## clean (110) surface of RuAl, surface Al atom (bonded to 6 Ru and 2 Al, and to O of the adsorbate; 0.2 Å above the adsorbate-free surface's top heavy atom) beside reacted AlMe2(OiPr) (split into C4H10AlO (on Al and Ru) and CH3 (on Ru)), adsorbed at a surface density of 1.00 × 10¹⁴ per cm²
PBEsol ΔSCF on r2SCAN+rVV10 geometries results
remark: its lab check passed, but had no case like this; its calibration, in a metal, may not carry over; other products may be lower
core-level Al 2p3/2 binding energy (from the Fermi level, calibrated to one measured line): 72.36 eV

## amorphous Al2O3 with 7.2 F per nm², surface Al atom (bonded to F and 3 O, and to N of the adsorbate; 1.6 Å below the adsorbate-free surface's top heavy atom) beside intact adsorbed SiH(NMe2)3, coverage 0.90 per nm²
HSE06 ΔSCF on r2SCAN+rVV10 geometries results
remark: its lab check passed, but had no case like this; one small patch, and a learned potential made the glass; the surface is metastable, as it has a lower form; its calibration, in a metal, may not carry over
core-level Al 2p3/2 binding energy (from the vacuum level of the adsorbate-free surface, calibrated to one measured line): 81.56 eV

## AlN(0001) with a 3:4 ratio of adsorbed F to top-layer Al, Al atom (in AlCl2; bonded to 2 Cl, and to 2 F of the surface) of reacted AlCl3 (split into AlCl2 (on Al and F) and Cl (on Al)), adsorbed at a surface density of 1.00 × 10¹⁴ per cm²
PBEsol ΔSCF on r2SCAN+rVV10 geometries results
remark: its lab check passed, but had no case like this; the slab has an unscreened polarization field; the slab's own field lowers the top's lines by roughly 0.55 eV against the substrate's; its calibration, in a metal, may not carry over; other products may be lower
core-level Al 2p3/2 binding energy (from the vacuum level of the adsorbate-free surface, calibrated to one measured line): 82.28 eV

## clean (110) surface of NiAl, Al atom (bonded to 2 C, and to 2 Ni of the surface) of intact adsorbed AlHMe2, adsorbed at a surface density of 1.08 × 10¹⁴ per cm²
r2SCAN ΔSCF on r2SCAN+rVV10 geometries results
remark: its lab check passed, but had no case like this; partly dissociated, with a bond stretched by over 18%; its calibration, in a metal, may not carry over
core-level Al 2p3/2 binding energy (from the Fermi level, calibrated to one measured line): 72.26 eV